With HSE06, we obtain for an adatom of F on the Se face on free-standing monolayer WSSe (Janus 2H) (remark: not checked against measurements) a binding energy of the free neutral atom to the sheet (positive if bound) of 1.13 eV.
Calculations on a Ga atom (neighbours O at 1.82, 1.83 and 1.90 Å; H at 1.70 Å; nearest metal Zn at 3.08 Å; 1.7 Å from the defect) at an O vacancy holding one H (charge +1; as H on metal; the missing O was bonded to 1 Ga and 2 Zn; nearest metals Zn at 1.8 Å, Ga at 1.8 Å, Ga at 2.8 Å, Zn at 2.9 Å and Zn at 3.4 Å) in amorphous In-Ga-Zn oxide (In:Ga:Zn = 1:3:6) with LAK on r2SCAN geometries (remark: such values missed their lab check; a learned potential made the glass) yield a NQCC C_Q for Ga-71 of -18.2 MHz and a quadrupolar asymmetry of 0.82.
With PBEsol at r2SCAN's lattice, we obtain for N on O's site in HfZrO4 (Pc) (polar orthorhombic phase, Hf and Zr in alternate (001) planes, charge +2, at a 3-fold site of O, C1 symmetry, local vibrational mode: the only one, mainly a stretch of O-N) (remark: its lab check passed, but had no case like this) an ω_harm of 985 1/cm.
Calculations on C* on Al/Cu-terminated η2-CuAl(001) (b < c < a) (surface cell area 1.23 nm²) with rev-vdW-DF2 (remark: the surface itself rearranges) yield a work function at a coverage of 8.1 per nm² of 4.34 eV, a mean atoms-in-molecules (Bader) net charge per adsorbate at 8.1 per square nanometre of -2.25 e, a work function at a coverage of 10.6 per nm² of 4.52 eV and a mean atoms-in-molecules (Bader) net charge per adsorbate at 10.6 per square nanometre of -2.11 e.
With HSE06 on r2SCAN geometries, we obtain for an O atom (bonded to 3 In and 1 Ga; 2.70 Å from the defect) at an O vacancy holding one H (charge +1; as H on metal; the missing O was bonded to 3 In and 1 Ga; nearest metals In at 2.0 Å, In at 2.4 Å, Ga at 2.5 Å, In at 2.6 Å and In at 2.8 Å) in amorphous In-Ga oxide (In:Ga = 3:1) (remark: such values missed their lab check; a learned potential made the glass; includes a lasting rearrangement of the glass) a ¹⁷O quadrupolar coupling constant C_Q of -2.96 MHz.
With HSE06, we obtain for substitutional Zr on the Ga site complexed with a native O interstitial in β-Ga2O3 (lowest-energy configuration for each charge state) (remark: the pair may not be bound; the supercell may bias an open shell's anisotropy; not checked against measurements) a lowest principal value of the elastic dipole tensor for q = +2, E_F = E_VBM (positive = expansive) of 14.3 eV, an intermediate principal value of the elastic dipole tensor (positive = expansive) for charge state +2, Fermi level at the VBM of 19.0 eV and a P_1 in the +2 charge state for E_F = E_v (elastic dipole principal values ordered P_1 ≥ P_2 ≥ P_3, positive for dilatation of the crystal) of 22.7 eV.
Calculations on substitutional Ge on the Al site complexed with a vacant Al site in 2H-AlN (-1 charge state, S = 1/2, symmetry close to Cs) with DD-PBE0 on HSE06 geometries yield an integrated spin density summed over all Al sites of 0.00 electrons, an integrated spin density summed over all Ge sites of 0.00 electrons and an integrated spin density summed over all N sites of 1.00 electrons.
With r2SCAN+rVV10, we obtain for a top Mn atom (originally bonded to 5 Cl) carrying 2 H (the surface has 2 Cl fewer) on (10-14)-oriented MnCl2 surface (1.58 nm² surface cell) (remark: a state may be metastable) a Mn Bader charge of 1.33 e, an overall QTAIM (Bader) charge of the ligands of -1.15 e, a Mn atom outward displacement of -0.11 Å, a shortest Mn–surface bond length of 2.44 Å and a number of bonds still linking the Mn atom to the surface of 2.
With G0W0@ωB97X-D3(BJ)//ωB97X-D3(BJ), we obtain for gaseous InMeCl (name: chloro(methyl)indium) (remark: not checked against measurements) an IE of occupied level 1, numbered from the top with degenerate levels merged of 8.1 eV, an IE of occupied level 2, numbered from the top with degenerate levels merged of 10.3 eV, an IE of occupied level 3, numbered from the top with degenerate levels merged of 10.9 eV, an IE of occupied level 4, numbered from the top with degenerate levels merged of 11.0 eV, an IE of occupied level 5, numbered from the top with degenerate levels merged of 11.3 eV and an IE of occupied level 6, numbered from the top with degenerate levels merged of 13.2 eV.
With r2SCAN, we obtain for an O atom (bonded to 3 In and 1 Ga; 3.21 Å from the defect) at an O vacancy holding one H (charge +1; as H on metal; the missing O was bonded to 2 In and 2 Ga; nearest metals Ga at 1.6 Å, In at 2.2 Å, In at 2.3 Å, Ga at 2.6 Å and Ga at 3.6 Å) in amorphous In-Ga oxide (In:Ga = 1:1) (remark: such values missed their lab check; a learned potential made the glass) a ¹⁷O quadrupolar coupling constant C_Q of -2.90 MHz and a quadrupolar asymmetry of 0.37.
With r2SCAN, we obtain for an H atom (neighbours Zn at 1.86 Å (which has 3 O), Zn at 1.90 Å (4 O), In at 1.90 Å (4 O); nearest O at 2.46 and 2.65 Å) at an O vacancy holding one H (charge +1; as H on metal; the missing O was bonded to 2 In and 2 Zn; nearest metals In at 1.9 Å, Zn at 2.0 Å, Zn at 2.2 Å, In at 3.0 Å and Ga at 3.0 Å) in a-In–Ga–Zn–O with cation ratio In:Ga:Zn = 1:1:4 (remark: such values missed their lab check, which had only other elements; a learned potential made the glass; the sign means little, as η is near 1) a C_Q (e²qQ/h) of ²H of 0.041 MHz and a quadrupolar asymmetry of 0.91.
Calculations on an interstitial W solute atom in amorphous Si:H with c_H = 10 at.% (cell average, taking the minimum-energy configuration from each cell) with PBEsol on r2SCAN geometries (remark: not checked against measurements; a learned potential made the glass; charge or spin leaves the guest in some cells; an electronic state is unsure; inside a band) yield a (2+/+) CTL above the VBM of -0.01 eV.